DFT results

r2SCAN meta-GGA predicts that MnGa2Se3S (space group P1) has a shear modulus μ of 22.0 GPa, a Young's modulus (Y) of 55.9 GPa, a lateral contraction ratio ν of 0.27, a density ρ of 4.51 g/cm³, a bulk modulus of 40.0 GPa and a universal anisotropy index A^U of 1.0.
r2SCAN+U predicts that the lanthanum titanium vanadium oxide La2TiVO6 (space group P2_1/c, No. 14) has a shear modulus μ of 82.5 GPa, a Young's modulus (Y) of 212 GPa, a lateral contraction ratio ν of 0.29, a density ρ of 6.32 g/cm³, a bulk modulus of 164 GPa and a universal anisotropy index A^U of 0.19.
r2SCAN meta-GGA predicts that Sr3CaZn2 (space group P4/mmm) has a shear modulus μ of 14.7 GPa, a Young's modulus (Y) of 35.7 GPa, a lateral contraction ratio ν of 0.22, a density ρ of 3.37 g/cm³, a bulk modulus of 21.1 GPa and a universal anisotropy index A^U of 0.08.
r2SCAN meta-GGA gives Sc4C2BiP (space group P-6m2) a shear modulus μ of 56.8 GPa, a Young's modulus (Y) of 143 GPa, a lateral contraction ratio ν of 0.26, a density ρ of 5.29 g/cm³, a bulk modulus of 99.5 GPa and a universal anisotropy index A^U of 0.22.